[r2SCAN+U shifted to the HSE06 gap] trigonal NiRbSbF6 (P3): real part of the refractive index at 589 nm with the electric field perpendicular to c = 1.60, refractive index n in the crystallographic c direction at λ = 589 nm = 1.53
[r2SCAN+rVV10] C12H12Cl4N2Pd (P-1): average N Bader charge = -1.36 e, average H Bader charge = 0.20 e, average Pd Bader charge = 0.68 e, average C Bader charge = 0.17 e, average Cl Bader charge = -0.57 e
[r2SCAN] tetragonal YSc2InO (yttrium scandium indium oxide) (P4/mmm): dNN(Sc–O) = 2.24 Å, dNN(Y–O) = 2.36 Å, dNN(Y–In) = 3.17 Å
[r2SCAN+rVV10] monoclinic Ba5AsI5 (C2/m): density of electronic states at εF = 0.44 per eV per atom
[r2SCAN] CaAgTi(PO4)3 (R3c): O 2p orbital occupancy per atom = 5.0, mean energy of the filled oxygen 2p states measured from the valence band edge = -3.43 eV
[r2SCAN] Zr2TiGa2 (Immm): atomic volume = 19.1 Å³ per atom
[r2SCAN] orthorhombic Ba3Y2WO9 (barium yttrium tungsten oxide) (Immm): dE_g/dP = -29.5 meV/GPa, calculated dE_g/d ln V = 3.90 eV, calculated direct band gap deformation potential ∂Eg,dir/∂ln V = 3.93 eV, bulk modulus −V(∂P/∂V) = 132 GPa
[r2SCAN+rVV10] rhombohedral K4Pa3ZrTe8 (potassium protactinium zirconium telluride) (R-3m): zirconium 4d band centre (filled states only, Fermi level at zero) = -2.32 eV, Te 5s orbital occupancy per atom = 1.7, tellurium 5s band centre (filled states only, Fermi level at zero) = -11.61 eV, Te 5p orbital occupancy per atom = 4.6, tellurium 5p band centre (filled states only, Fermi level at zero) = -3.27 eV
[r2SCAN+U shifted to the HSE06 gap] orthorhombic La3TiO6 (lanthanum titanium oxide) (Cmc21): long-wavelength refractive index = 2.06, electronic dielectric constant = 4.23, n(589 nm) = 2.09, birefringence in the long-wavelength limit = 0.058, birefringence Δn at 589 nm = 0.116, lowest photon energy with direct absorption coefficient α_dir ≥ 1 μm⁻¹ = 1.89 eV
[r2SCAN] tetragonal Ac3VN5 (actinium vanadium nitride) (I4/mcm): N(EF) with SOC = 0.33 per eV per atom
[r2SCAN] monoclinic Rb3HoTm2O6 (rubidium holmium thulium oxide) (C2/m): E_f = -3.02 eV atom⁻¹
[r2SCAN] orthorhombic intermetallic RhIrZn6 (Pmm2): bare intraband plasma frequency ħω_p = 5.21 eV, unscreened plasma energy (minimum over polarisation directions) = 4.15 eV, first (lowest) plasmon energy = 15.63 eV, localized surface plasmon resonance quality factor −ε1/ε2 at 633 nm = 0.15, solar energy absorption of an opaque layer = 39 %, luminous transmittance of a 10 nm thick film = 25 %
[r2SCAN+U] Li2NiMn3O8 (P4332): elastic stiffness C11 = 210 GPa, elastic stiffness C12 = 102 GPa, elastic stiffness C44 = 92.7 GPa
[r2SCAN] Hf2Rh5Pt (Pbam): PDOS(EF) of hafnium 5d orbitals per eV per atom of Hf = 0.34, PDOS(EF) of rhodium 4d orbitals per eV per atom of Rh = 0.60, PDOS(EF) of platinum 5d orbitals per eV per atom of Pt = 0.31
[r2SCAN] Hf5Zr5Ga6 (Amm2): mean Hf Bader volume = 17.1 Å³, mean Zr Bader volume = 18.1 Å³, mean Ga Bader volume = 23.9 Å³
[r2SCAN+rVV10] orthorhombic Y4BiSe2 (yttrium bismuth selenide) (Cmcm): 450 nm reflectance = 29 %, 550 nm reflectance = 40 %, 633 nm reflectance = 44 %, 650 nm reflectance = 45 %